Simulation summary

Formula; Symmetry; Functional; Result
KRbSSe₂V; C2/m, No. 12; r²SCAN+rVV10; "m_e* (15° from [101]) 1.3 mₑ; m_e* (7° from [101̄]) 3.0 mₑ; effective mass of electrons along the crystallographic b axis 4.8 mₑ"
AgAuBi₂Rb₄; C2/m, No. 12; r²SCAN+rVV10; "m_e* (9° from [101]) 0.20 mₑ; m_e* (20° from [101̄]) 0.26 mₑ; effective mass of electrons along the crystallographic b axis 0.29 mₑ"
C₁₀H₈O₃; P1̄, No. 2; r²SCAN+rVV10; "effective mass of electrons at an angle of 2° to the crystallographic c axis 1.6 mₑ; m_e* (16° from [110]) 13 mₑ"
O₁₂SnV₄; C2, No. 5; DFT-r2SCAN; "m_e* (31° from [100]) 4.1 mₑ; effective mass of electrons along the crystallographic b axis 10 mₑ; conduction-band effective mass at 31° from the normal to the (001) plane 11 mₑ"
F₆NiPd; R3̄, No. 148; r²SCAN+U; "electron effective mass in the ab plane 5.5 mₑ; m_e*[001] 2.5 mₑ"
DyNaSSe; R3m, No. 160; DFT-r2SCAN; "electron effective mass in the ab plane 0.47 mₑ; m_e*[001] 0.71 mₑ"
Se₄Sn₂Sr; Pnma, No. 62; r²SCAN+rVV10; "m_e*[001] 0.40 mₑ; effective mass of electrons along the crystallographic b axis 0.72 mₑ; m_e* along a 1.7 mₑ"
BiP₂Se₆Tl; P2₁/c, No. 14; r²SCAN+rVV10; "m_e*[001] 0.39 mₑ; effective mass of electrons along the crystallographic b axis 1.0 mₑ; electron effective mass perpendicular to the bc plane 5.7 mₑ"
O₁₂P₄Th; P1̄, No. 2; DFT-r2SCAN; m_e* (2° from [100]) 49 mₑ
titanium pyroarsenate (TiAs₂O₇); C2/c, No. 15; DFT-r2SCAN; "effective mass of electrons at an angle of 10° to the crystallographic c axis 1.0 mₑ; CB effective mass m_e* at 10° from the a* direction 2.2 mₑ; effective mass of electrons along the crystallographic b axis 2.7 mₑ"
As₂NaO₈Ta; C2/m, No. 12; DFT-r2SCAN; "effective mass of electrons along the crystallographic b axis 0.55 mₑ; m_e* along a 0.90 mₑ"
Bi₃FO₄; C2/c, No. 15; DFT-r2SCAN; "effective mass of electrons at an angle of 20° to the crystallographic c axis 0.40 mₑ; effective mass of electrons along the crystallographic b axis 0.52 mₑ; m_e* (12° from [101]) 2.1 mₑ"